Computed values

With r²SCAN, we obtain for Zr2PdCu3Al2 (P3m1) an electric field gradient V_zz at Pd of -1.72 ×10²¹ V/m², a (V_xx − V_yy)/V_zz at the Pd site of 0.00, an absolute value of the nuclear quadrupole coupling constant of palladium of 27.4 MHz and a highest Pd NQR frequency of 8.23 MHz.
Calculations on gallium(II) sulfide (P-6m2) with r2SCAN+rVV10 yield a K_0 of 36 GPa. Experiment gives GaS (P63/mmc) a bulk modulus of 37 GPa.
With r2SCAN+U, we obtain for MgMn6Nb4O18 (P3) an electron effective mass of 8.20 m_0.
Calculations on Rb2DyAcSe4 (P2/m) with HSE (remark: 4f levels left out) yield a calculated band gap E_g of 2.92 eV.
With r²SCAN, we obtain for Sr5AgO6 (C2/m) a mean atoms-in-molecules (AIM) basin volume for Ag of 18.8 Å^3, a mean atoms-in-molecules (AIM) basin volume for Sr of 16.6 Å^3 and a mean atoms-in-molecules (AIM) basin volume for O of 16.0 Å^3.
With r2SCAN+rVV10, we obtain for Ge3TeSe2 (P21/m) a Ge 4s PDOS per atom integrated over occupied states of 1.8, a VBM-referenced center of mass of the occupied Ge 4s partial DOS of -7.45 eV, a Ge 4p PDOS per atom integrated over occupied states of 2.1, a Te 5s PDOS per atom integrated over occupied states of 1.8, a VBM-referenced center of mass of the occupied Te 5s partial DOS of -11.51 eV and a Te 5p PDOS per atom integrated over occupied states of 4.1.
With r2SCAN+rVV10, we obtain for RbCdSnBr6 (P-31c) a Rb 4p PDOS per atom integrated over occupied states of 6.0, a VBM-referenced center of mass of the occupied Rb 4p partial DOS of -10.50 eV, a Cd 4d PDOS per atom integrated over occupied states of 10, a VBM-referenced center of mass of the occupied Cd 4d partial DOS of -8.41 eV, a Sn 5s PDOS per atom integrated over occupied states of 1.6 and a VBM-referenced center of mass of the occupied Sn 5s partial DOS of -6.24 eV.
With r²SCAN, we obtain for Ba2Sr5Ca4 (C2/m) a single-crystal elastic constant C46 of 4.4 GPa.
Calculations on Pd8Cu2Si (C2/m) with r²SCAN yield an unscreened Drude plasma energy of 3.74 eV, a lowest principal unscreened plasma frequency of 2.93 eV, a localized surface plasmon resonance quality factor −ε_1/ε_2 at 633 nm of 0.35, a solar absorptance of an opaque sample of 36 %, a daylight transmittance of a 10 nm film of 23 % and a hyperbolic bandwidth of 0.00 eV.
Calculations on InGeIrO6 (P-31c) with r²SCAN yield a DOS effective mass m_d* of the conduction band of 6.1 m_0, a N_c at room temperature of 3.8e+20 cm^-3, an energy distance to the next-lowest conduction band with the same spin orientation of 0.10 eV, a m_h* of 1.1 m_0, a valence band DOS mass of 5.2 m_0 and an effective density of states at the valence band edge at room temperature of 3e+20 cm^-3.
Calculations on LaMgPd2Ga2 (P-3m1) with r²SCAN yield a modulus of rigidity (G) of 33.6 GPa, an elastic modulus (E) of 89.5 GPa, a Poisson's coefficient ν of 0.33, a theoretical density of 7.23 g/cm3, a K of 87.4 GPa and a universal anisotropy of 2.4.
With r²SCAN, we obtain for TiPd4Au2 (C2/m) a reflectance at a wavelength of 450 nm of 67 %, a reflectance at a wavelength of 550 nm of 70 %, a reflectance at a wavelength of 633 nm of 66 % and a reflectance at a wavelength of 650 nm of 65 %.
Calculations on LiBaScSe3 (Cmcm) with r2SCAN shifted to the HSE06 gap yield a refractive index extrapolated to infinite wavelength of 2.50, a high-frequency relative permittivity of 6.25, a RI at 589 nm of 2.73, a birefringence in the long-wavelength limit of 0.098, a birefringence (λ = 589 nm) of 0.179 and a direct absorption edge (α = 1 μm⁻¹) of 2.55 eV.
Calculations on Zn2Ta2VO8 (C2/c) with r2SCAN+U yield a NN Ta–O separation of 1.84 Å, a NN Zn–O separation of 1.94 Å and a NN V–O separation of 2.10 Å.
With r²SCAN, we obtain for Ni2PdCu3 (R-3m) a density of states at the Fermi level of 0.69 per eV per atom.
Calculations on NaMnPuBr6 (P-31c) with HSE yield a calculated direct gap E_g^dir of 3.40 eV.
Calculations on KCaI3 (Cmcm) with r2SCAN+rVV10 yield an E_hull of 0.0 meV atom⁻¹, a cohesive energy (E_coh) of 3.30 eV atom⁻¹, a theoretical density of 3.88 g/cm3 and a spin-orbit-corrected formation energy per atom of -1.781 eV atom⁻¹. Experiment gives it a density of 3.81 g/cm³.
Calculations on CaLaY2 (R-3m) with r²SCAN yield a Drude plasma frequency of 2.72 eV, a Fermi velocity v_F (rms) of 2.81 ×10⁵ m/s, an electrical resistivity times electron MFP of 19.9 ×10⁻¹⁶ Ω m², a plasma frequency along the direction where it is lowest of 2.70 eV, a maximum plasma frequency of 2.73 eV and a resistivity–mean free path product along the best axis of 19.8 ×10⁻¹⁶ Ω m².
With r2SCAN+U+rVV10, we obtain for ordered K0.5Li0.5FeBr4 (P-3) an E_hull of 21 meV atom⁻¹ and a theoretical density of 3.71 g/cm3.
Calculations on MnRu (Pm-3m) with r²SCAN yield a modulus of rigidity (G) of 114 GPa, an elastic modulus (E) of 288 GPa, a Poisson's coefficient ν of 0.27, a theoretical density of 9.66 g/cm3, a K of 206 GPa and a universal anisotropy of 0.75.
Calculations on VMo2CoP4 (P-3m1) with r²SCAN yield a maximum sphere-projected spin moment of 0.87 μ_B.
With r²SCAN, we obtain for Ca3Au2Zn2As4 (P-3m1) an Au 5d PDOS per atom integrated over occupied states of 9.6, an occupied Au 5d band center relative to the Fermi level of -5.53 eV, a Zn 3d PDOS per atom integrated over occupied states of 10, an occupied Zn 3d band center relative to the Fermi level of -8.06 eV, an As 4s PDOS per atom integrated over occupied states of 1.8 and an occupied As 4s band center relative to the Fermi level of -11.70 eV.
Calculations on C4H8BrNO2 (P212121) with r2SCAN+rVV10 yield a mean atoms-in-molecules (AIM) basin volume for C of 7.1 Å^3, a mean atoms-in-molecules (AIM) basin volume for H of 5.0 Å^3, a mean atoms-in-molecules (AIM) basin volume for O of 16.2 Å^3, a mean atoms-in-molecules (AIM) basin volume for N of 12.9 Å^3 and a mean atoms-in-molecules (AIM) basin volume for Br of 40.6 Å^3.
Calculations on Zr5Ge4 (Pnma) with r²SCAN yield a mean Bader charge on zirconium atoms of 1.31 e and a mean Bader charge on germanium atoms of -1.64 e.